Calculated properties

Crystal, Method, Remark, Result
P63mc ZnO(0001)A on P63/mmc MoSe2(0001), r²SCAN+rVV10 with HSE06 band edges, -, valence-band offset (ZnO minus MoSe₂) -0.37 eV; conduction-band offset (ZnO minus MoSe₂) 0.75 eV
trigonal BaMg₂P₂ (0001)/rhombohedral LaAlO₃ (01-12) stack, r²SCAN+rVV10, -, closest atomic contact across the interface 1.90 Å
"Na₀.₅Ag₀.₅Ta₀.₅Nb₀.₅O₃/LaAlO₃, coherently strained to (001)-oriented Na₀.₅Ag₀.₅Ta₀.₅Nb₀.₅O₃", a dielectric-dependent hybrid+SOC, this method failed a lab check: barrier for electrons, conduction-band offset (LaAlO₃ minus Na₀.₅Ag₀.₅Ta₀.₅Nb₀.₅O₃) 1.852 eV
tetragonal Co₂B (110)/monoclinic HfO₂ (11-1) stack, r²SCAN+rVV10, -, closest atomic contact across the interface 1.90 Å; interface dipole 0.68 eV
SrSnO3/Ba0.5Pb0.5SnO3 on PrScO3(001), a dielectric-dependent hybrid+SOC, -, valence-band offset (SrSnO₃ minus Ba₀.₅Pb₀.₅SnO₃) -0.675 eV; theoretical energy gap of SrSnO₃ 4.331 eV; theoretical energy gap of Ba₀.₅Pb₀.₅SnO₃ 3.124 eV
tetragonal CdZnTe₂ (112) [zincblende (110)]/hexagonal LiO (10-12) heterojunction, r²SCAN+rVV10 with HSE06 band edges, -, valence-band offset (CdZnTe₂ minus LiO) 1.59 eV; conduction-band offset (CdZnTe₂ minus LiO) -1.24 eV
O-terminated diamond (001) with a ZrSi overlayer, r²SCAN with HSE06 band edges, this method failed its lab check, n-type Schottky barrier 3.52 eV; p-type Schottky barrier 1.78 eV
"InAs₁₋ₓSbₓ (x = 0.125)/AlₓGa₁₋ₓSb (x = 0.6875), coherently strained to (110)-oriented Al₀.₆₈₇₅Ga₀.₃₁₂₅Sb", HSE06+SOC, -, conduction-band offset (Al₀.₆₈₇₅Ga₀.₃₁₂₅Sb minus InAs₀.₈₇₅Sb₀.₁₂₅) 1.426 eV; valence-band offset (InAs₀.₈₇₅Sb₀.₁₂₅ minus Al₀.₆₈₇₅Ga₀.₃₁₂₅Sb) -0.179 eV; theoretical energy gap of InAs₀.₈₇₅Sb₀.₁₂₅ 0.118 eV; theoretical energy gap of Al₀.₆₈₇₅Ga₀.₃₁₂₅Sb 1.365 eV
orthorhombic Sr₃As₄ (010)/cubic SrTiO₃ (110) stack, r²SCAN+rVV10, -, work of separation W_sep 1.11 J m-2; closest atomic contact across the interface 2.28 Å; interface dipole -0.39 eV
ZrₓTi₁₋ₓO₂ (x = 0.6) on top of 4H-SiC, DFT (r2SCAN), a learned potential made the glass, insulator density 4.575 g/cm³; high-frequency dielectric constant of the insulator 4.676
"tetragonal InGaAs₂ (112) [zincblende (110)]/tetragonal CdSnAs₂ (110) heterojunction, lattice match 3", hybrid DFT (HSE06), not checked against measurements, valence-band offset (InGaAs₂ minus CdSnAs₂) -0.04 eV; conduction-band offset (InGaAs₂ minus CdSnAs₂) 0.36 eV
P21/c LaTaO4(001) on P-3m1 BaMg2Sb2(10-11), r²SCAN+rVV10, -, work of separation W_sep 0.90 J m-2; closest atomic contact across the interface 1.94 Å; interface dipole -1.15 eV
Ti(0001) on Al2O3(100) (β-gallia structure), r²SCAN+rVV10, -, film–substrate separation 2.17 Å
AlGaN₂ (10-10) with a ScPd overlayer, r²SCAN with HSE06 band edges, this method failed its lab check, n-type Schottky barrier 1.13 eV; p-type Schottky barrier 3.05 eV
tetragonal LaCuOSe (102)/orthorhombic ZnSb (010) stack, r²SCAN+rVV10, -, work of separation W_sep 0.62 J m-2; closest atomic contact across the interface 1.96 Å; interface dipole -0.84 eV
Fd-3m Ca2Ta2O7(110) on Pnma GeSe(001), r²SCAN+rVV10, -, work of separation W_sep 0.72 J m-2; closest atomic contact across the interface 1.80 Å; interface dipole -0.31 eV